First-principles data

PBEsol+SOC run on V3Ge2Sn (P3m1) (remark: doubtful) finished: density of states N(E) averaged over approximately E_F ± 0.4 eV = 0.885 states/eV per atom, highest spin magnetic moment among all atomic sites = 2.598 μ_B, largest single-atom μ_orb (magnitude) = 0.063 μ_B
PBEsol run on Sc₃Ti₃Ru₂Al₄ (I4/mmm, tetragonal), shear strain of +6.75% between the [100] and [001] directions finished: density of states N(E) averaged over approximately E_F ± 0.4 eV = 0.761 states/eV per atom, total energy per atom referenced to zero strain = 19.39 meV atom⁻¹, tangential stress = 5.728 GPa
r2SCAN+SOC run on Mn₂AlIn (P4/mmm, tetragonal) finished: density of states N(E) averaged over approximately E_F ± 0.4 eV = 0.580 states/eV per atom, highest spin magnetic moment among all atomic sites = 3.537 μ_B, largest single-atom μ_orb (magnitude) = 0.010 μ_B
r2SCAN run on Nb₁₀SnPb (C2/m, monoclinic), under uniaxial strain of -2.25% in the [100] direction, other dimensions fixed finished: density of states N(E) averaged over approximately E_F ± 0.4 eV = 0.777 states/eV per atom, total energy per atom referenced to zero strain = 6.811 meV atom⁻¹, axial stress under uniaxial loading (tensile positive) = -5.421 GPa
r2SCAN run on SrCa3Ag6In2 (R3m) finished: density of states N(E) averaged over approximately E_F ± 0.4 eV = 0.471 states/eV per atom
LDA run on MoRh (P4/mmm, tetragonal) finished: density of states N(E) averaged over approximately E_F ± 0.4 eV = 0.658 states/eV per atom
r2SCAN run on Sc3HfZr2Ni6 (C2/m), +2% biaxial strain in the (001) plane, other dimensions held finished: density of states N(E) averaged over approximately E_F ± 0.4 eV = 0.796 states/eV per atom, total energy per atom referenced to zero strain = 10.57 meV atom⁻¹, mean in-plane stress (negative in compression) = 5.052 GPa
r2SCAN run on La4Ir4NiPd (C2/m) finished: density of states N(E) averaged over approximately E_F ± 0.4 eV = 0.578 states/eV per atom, largest normal-mode wavenumber at the simulation cell's Brillouin-zone center = 247.3 cm⁻¹, energy of mixing ΔE_mix (reference states: La₂Ir₂Ni and La₂Ir₂Pd, both in space group Immm) = -0.425 meV atom⁻¹
HSE06 run on BaFeRhP2 (I-4m2) finished: density of states N(E) averaged over approximately E_F ± 0.4 eV = 0.291 states/eV per atom
HSE06 run on Hf2ZrTiN2 (Amm2) finished: density of states N(E) averaged over approximately E_F ± 0.4 eV = 0.335 states/eV per atom
r2SCAN+SOC run on Mg₆Ga₃Si₂Ge (C2, monoclinic), -2.4% biaxial strain in (001), no Poisson relaxation finished: density of states N(E) averaged over approximately E_F ± 0.4 eV = 0.172 states/eV per atom, total energy per atom referenced to zero strain = 12.62 meV atom⁻¹, mean in-plane stress (negative in compression) = -4.617 GPa
r2SCAN+SOC run on WAl₅ (R-3c, rhombohedral) finished: density of states N(E) averaged over approximately E_F ± 0.4 eV = 0.257 states/eV per atom
PBEsol+D3(BJ) run on Sr₂ZnCuO₄ (Amm2, orthorhombic) finished: density of states N(E) averaged over approximately E_F ± 0.4 eV = 0.444 states/eV per atom, spin polarization near the Fermi level = -38.25 %, highest spin magnetic moment among all atomic sites = 0.513 μ_B
SCAN run on Ti₂CB (P-3m1, trigonal) finished: density of states N(E) averaged over approximately E_F ± 0.4 eV = 0.349 states/eV per atom
r2SCAN run on Mg₃Y₆Cu₂Ni (Cmmm, orthorhombic), -0.5% isotropic strain within the (010) plane finished: density of states N(E) averaged over approximately E_F ± 0.4 eV = 0.704 states/eV per atom, total energy per atom referenced to zero strain = 0.325 meV atom⁻¹, mean in-plane stress (negative in compression) = -0.389 GPa
HSE06 run on AgIn₂NiBiSb (C2, monoclinic) finished: density of states N(E) averaged over approximately E_F ± 0.4 eV = 0.376 states/eV per atom, energy of mixing ΔE_mix (reference states: AgIn₂NiBi₂ and AgIn₂NiSb₂, both in space group F222) = -2.371 meV atom⁻¹
mBEEF run on Hf₃Sn (Pm-3n, cubic) finished: density of states N(E) averaged over approximately E_F ± 0.4 eV = 1.064 states/eV per atom
r2SCAN+SOC run on Ru2Ge (Immm) finished: density of states N(E) averaged over approximately E_F ± 0.4 eV = 0.923 states/eV per atom
TPSS run on TaPSe (Immm, orthorhombic) finished: density of states N(E) averaged over approximately E_F ± 0.4 eV = 0.395 states/eV per atom
HISS run on PtPd₂Zn (Pmmm, orthorhombic), in the unit cell of PtPd₂Al finished: density of states N(E) averaged over approximately E_F ± 0.4 eV = 0.559 states/eV per atom
PBEsol run on WC-type molybdenum monophosphide finished: density of states N(E) averaged over approximately E_F ± 0.4 eV = 0.403 states/eV per atom, G_VRH = 144.8 GPa, E_VRH = 361.2 GPa, C11 = 364.7 GPa, C12 = 133.3 GPa, C13 = 166.7 GPa
r2SCAN+D3(BJ)-ATM run on Y2Cu2Sn (P2/m) finished: density of states N(E) averaged over approximately E_F ± 0.4 eV = 0.612 states/eV per atom
r2SCAN+D3(BJ) run on TaNbSe (P4/nmm, tetragonal) finished: density of states N(E) averaged over approximately E_F ± 0.4 eV = 0.537 states/eV per atom, largest normal-mode wavenumber at the simulation cell's Brillouin-zone center = 252.2 cm⁻¹, energy of mixing ΔE_mix (reference states: Ta₂Se and Nb₂Se, both in space group P4/nmm) = -40.07 meV atom⁻¹
r2SCAN run on Ti₃MoCuNi (I4/mmm, tetragonal), -1% isotropic strain within the (110) plane finished: density of states N(E) averaged over approximately E_F ± 0.4 eV = 1.035 states/eV per atom, total energy per atom referenced to zero strain = 1.612 meV atom⁻¹, mean in-plane stress (negative in compression) = -1.834 GPa
PBEsol run on Rh₂PdAuNi₄Ge₄ (I4mm, tetragonal) finished: density of states N(E) averaged over approximately E_F ± 0.4 eV = 0.311 states/eV per atom
rVV10 run on Pt₄SSe₇ (P3m1, trigonal) finished: density of states N(E) averaged over approximately E_F ± 0.4 eV = 0.282 states/eV per atom, G_VRH = 31.80 GPa, E_VRH = 79.79 GPa, C11 = 162.8 GPa, C12 = 53.82 GPa, C13 = 34.30 GPa
PBEsol run on TaPt₄ (I4/m, tetragonal) finished: density of states N(E) averaged over approximately E_F ± 0.4 eV = 0.980 states/eV per atom
SCAN run on Mg₂YSi₂ (P4/mmm, tetragonal) finished: density of states N(E) averaged over approximately E_F ± 0.4 eV = 0.293 states/eV per atom
LDA run on VZnSe₂ (P-4m2, tetragonal), in the unit cell of VMnSe₂ finished: density of states N(E) averaged over approximately E_F ± 0.4 eV = 1.105 states/eV per atom, highest spin magnetic moment among all atomic sites = 0.000 μ_B
SCAN+rVV10 run on Ag₁₀InSn (C2/m, monoclinic) finished: density of states N(E) averaged over approximately E_F ± 0.4 eV = 0.261 states/eV per atom
HSEsol run on Pd₃Mg₂In (P-3m1, trigonal) finished: density of states N(E) averaged over approximately E_F ± 0.4 eV = 0.295 states/eV per atom
AM05 run on TiVNb₂O₈ (Immm, orthorhombic) finished: density of states N(E) averaged over approximately E_F ± 0.4 eV = 0.481 states/eV per atom, spin polarization near the Fermi level = 50.15 %, highest spin magnetic moment among all atomic sites = 1.488 μ_B